DFT results

Crystal; Method; Remark; Result
NiSi2 on GaN(10-10); r²SCAN with HSE06 band edges; this method failed its lab check; "n-type Schottky barrier height 0.74 eV; p-type Schottky barrier height 2.41 eV"
Sb deposited on InGaAs₂(110); r²SCAN with HSE06 band edges; "this method failed a lab check: a barrier's change between two contacts on one III–V crystal; this method failed a lab check: a barrier's change between two nitrides or other such compounds on Si or Ge"; "n-type Schottky barrier height 0.07 eV; p-type Schottky barrier height 0.45 eV"
NbRh on AlGaAs2(001); r²SCAN with HSE06 band edges; this method failed its lab check; "n-type Schottky barrier height 0.88 eV; p-type Schottky barrier height 0.86 eV"
α-FeSi₂ deposited on InAlAs₂(110); r²SCAN with HSE06 band edges; "this method failed a lab check: a barrier's change between two contacts on one III–V crystal; this method failed a lab check: a barrier's change between two nitrides or other such compounds on Si or Ge"; "n-type Schottky barrier height 0.53 eV; p-type Schottky barrier height 0.83 eV"
NbRh on InGaAs2(001); r²SCAN with HSE06 band edges; this method failed its lab check; "n-type Schottky barrier height -0.04 eV; p-type Schottky barrier height 0.56 eV"
Cu(111)/Au₂O₃(110) stack; r²SCAN+rVV10 with HSE06 band edges; this method failed a lab check: a barrier's change between two metals on one substrate; "n-type Schottky barrier height 1.39 eV; p-type Schottky barrier height 1.11 eV"
IrSi on InP(001); r²SCAN with HSE06 band edges; "this method failed a lab check: a barrier's change between two contacts on one III–V crystal; this method failed a lab check: a barrier's change between two nitrides or other such compounds on Si or Ge"; "n-type Schottky barrier height 0.30 eV; p-type Schottky barrier height 1.04 eV"
HfSn deposited on AlGaSb₂(110); r²SCAN with HSE06 band edges; this method failed its lab check; "n-type Schottky barrier height 0.30 eV; p-type Schottky barrier height 0.54 eV"
CoPt(001)/NaRhO₂(101̄4) stack; r²SCAN+rVV10 with HSE06 band edges; this method failed a lab check: a barrier's change between two metals on one substrate; "n-type Schottky barrier height 2.00 eV; p-type Schottky barrier height 1.25 eV"
YAu on 3C-SiC(110); r²SCAN with HSE06 band edges; this method failed its lab check; "n-type Schottky barrier height 0.75 eV; p-type Schottky barrier height 1.48 eV"
ScGa2 on AlGaN2(0001); r²SCAN with HSE06 band edges; this method failed its lab check; "n-type Schottky barrier height 1.71 eV; p-type Schottky barrier height 2.47 eV"
NiAl deposited on AlAs(001); r²SCAN with HSE06 band edges; "this method failed a lab check: a barrier's change between two contacts on one III–V crystal; this method failed a lab check: a barrier's change between two nitrides or other such compounds on Si or Ge"; "n-type Schottky barrier height 0.95 eV; p-type Schottky barrier height 1.05 eV"
Fd-3m HfMo2(111) on P63/mmc Al5C3N(0001); r²SCAN+rVV10 with HSE06 band edges; this method failed a lab check: a barrier's change between two metals on one substrate; "n-type Schottky barrier height 0.33 eV; p-type Schottky barrier height 1.97 eV"
Fd-3m HfW2(110) on Cc Cu2SiSe3(010); r²SCAN+rVV10 with HSE06 band edges; this method failed a lab check: a barrier's change between two metals on one substrate; "n-type Schottky barrier height 0.49 eV; p-type Schottky barrier height 0.92 eV"
a-B₀.₆Sm₀.₄O₁.₅ gate dielectric on WSe₂ monolayer; r²SCAN with hybrid band edges; "a learned potential made the glass; this method failed its lab check; 4f levels left out"; "electron barrier height 2.225 eV; hole barrier height 3.255 eV"
Y₂BiO₂(101)/CuBSe₂(110) stack; r²SCAN+rVV10 with HSE06 band edges; this method failed a lab check: a barrier's change between two metals on one substrate; "n-type Schottky barrier height 1.01 eV; p-type Schottky barrier height 1.33 eV"